Simulation summary

At the optB88-vdW level, Sb substituting for Te in Sn2S3Te (space group P3m1) (1 in 4) shows a density of states within about 0.4 eV of the Fermi level of 0.293 states/eV per atom.
At the rVV10 level, the palladium silicide Pd₂Si (space group P6̄2m) shows a density of states within about 0.4 eV of the Fermi level of 0.228 states/eV per atom.
At the DFT (LDA) level, TaWTe4 (space group P-6m2) (remark: doubtful) shows a density of states within about 0.4 eV of the Fermi level of 0.446 states/eV per atom.
According to DFT-PBEsol, CaMgGe₂Si₂ (space group R3m) has a density of states within about 0.4 eV of the Fermi level of 0.225 states/eV per atom.
According to DFT-r2SCAN, ordered Ge₀.₅Si₄.₅C (space group Cm) has a density of states within about 0.4 eV of the Fermi level of 0.087 states/eV per atom.
At the AM05 level, the Al-Co compound Al₂Co (space group P3̄m1) shows a density of states within about 0.4 eV of the Fermi level of 0.672 states/eV per atom, a spin polarisation near the Fermi level of -7.86 % and a largest spin moment on one atom of 0.286 μB.
At the optB86b-vdW level, Pd (space group Fm3̄m) (remark: doubtful) shows a density of states within about 0.4 eV of the Fermi level of 1.577 states/eV per atom.
At the r²SCAN+rVV10 level, a neutral Hf-on-Sn antisite in Hf2CSn MAX phase (space group P63/mmc) (32-atom cell) shows a density of states within about 0.4 eV of the Fermi level of 0.403 states/eV per atom.
At the DFT-PBEsol level, a neutral vacancy on the Hf sublattice (V_Hf) in ordered Hf₀.₅Zr₀.₅N (space group P4/mmm) (biaxial ε∥ = +1% on (001), 32 atoms/cell) shows a density of states within about 0.4 eV of the Fermi level of 0.302 states/eV per atom.
At the DFT-r2SCAN level, a Ta substitutional on Zr (Ta_Zr) in zirconium copper silicide ZrCuSi₂ (space group P4/nmm) (Ta doping level: 25%) shows a density of states within about 0.4 eV of the Fermi level of 0.241 states/eV per atom.
According to DFT-r2SCAN, L12 Pd3Au (space group Pm-3m) (remark: doubtful) has a density of states within about 0.4 eV of the Fermi level of 1.077 states/eV per atom.
According to LAK, the barium strontium titanium telluride BaSrTi₂Te₆ (space group P6̄m2) has a density of states within about 0.4 eV of the Fermi level of 0.392 states/eV per atom.